Calculated properties

When cubic Ca3OZn (#221) ((110) biaxial strain, ε = +1%) is calculated with DFT (r2SCAN), the density is 2.977 g/cm³, the mean distance to the nearest neighbour is 2.605 Å, the shortest distance from O to its first shell of neighbours is 2.407 Å, the longest distance from O to its first shell of neighbours is 2.426 Å and the strain normal to the (110) plane is -0.545 %. When Zn2InSb2 (Fmm2) is calculated with DFT (r2SCAN), the density is 6.309 g/cm³, the mean distance to the nearest neighbour is 2.720 Å, the lattice constant a is 10.83 Å, the lattice constant b is 12.64 Å, the lattice constant c is 7.521 Å and the shortest distance from In to another atom is 3.112 Å. When monoclinic BeTe2Zn (#8) is calculated with DFT (PBEsol), the density is 5.500 g/cm³ and the mean distance to the nearest neighbour is 2.485 Å. We ran hybrid DFT (HSE06) on BiSbTe2O7 (C2/m) and found that its density is 6.068 g/cm³, its mean distance to the nearest neighbour is 1.957 Å, its lattice constant a is 13.27 Å, its lattice constant b is 7.925 Å, its lattice constant c is 8.132 Å and its β of the conventional cell is 116.7 °. When tetragonal CuFeNiPt (#119) is calculated with DFT (PBEsol), the density is 12.73 g/cm³, the mean distance to the nearest neighbour is 2.566 Å, the lattice constant a is 3.700 Å, the lattice constant c is 7.111 Å and the mean distance from the Ni site to its 12 nearest neighbours is 2.583 Å. We ran DFT (r2SCAN) on TiWIr6 (P-6m2) and found that its density is 20.03 g/cm³, its mean distance to the nearest neighbour is 2.709 Å, its lattice constant a is 5.487 Å, its lattice constant c is 4.404 Å and its mean distance from the W site to its 12 nearest neighbours is 2.729 Å. When tetragonal O2Te (#135) is calculated with r2SCAN+D3(BJ), the density is 5.513 g/cm³, the mean distance to the nearest neighbour is 1.875 Å, the lattice constant a is 8.492 Å, the lattice constant c is 5.332 Å and the mean distance from the Te site to its 3 nearest neighbours is 1.906 Å. When O2Te (P41212) is measured, the density is 5.9 g/cm³. We ran DFT (r2SCAN) on hexagonal CuSc6SeTe (#189) and found that its density is 4.764 g/cm³, its mean distance to the nearest neighbour is 2.808 Å, its lattice constant a is 7.636 Å and its lattice constant c is 7.452 Å. When CoAl2 (Fddd) is calculated with DFT (r2SCAN), the density is 4.633 g/cm³, the mean distance to the nearest neighbour is 2.404 Å, the lattice constant a is 4.661 Å, the lattice constant b is 8.683 Å, the lattice constant c is 16.00 Å and the mean distance from the Al site to its 15 nearest neighbours is 2.859 Å. When PbZrSe3 (Pm-3m) is calculated with hybrid DFT (HSE06), the density is 6.339 g/cm³, the mean distance to the nearest neighbour is 2.813 Å, the lattice constant a is 5.195 Å and the mean distance from the Se site to its 2 nearest neighbours is 2.598 Å. When orthorhombic Cu3GeIn2 (#38) is calculated with DFT (r2SCAN), the density is 8.226 g/cm³, the mean distance to the nearest neighbour is 2.627 Å, the lattice constant a is 4.167 Å, the lattice constant b is 4.156 Å, the lattice constant c is 11.49 Å and the mean distance from the Ge site to its 8 nearest neighbours is 2.726 Å. When Co7Pt (Fm-3m) (+2% biaxial strain in the (001) plane) is calculated with DFT (PBEsol), the density is 11.09 g/cm³, the mean distance to the nearest neighbour is 2.507 Å, the shortest distance from Pt to its first shell of neighbours is 2.507 Å, the longest distance from Pt to its first shell of neighbours is 2.561 Å and the strain normal to the (001) plane is -2.362 %.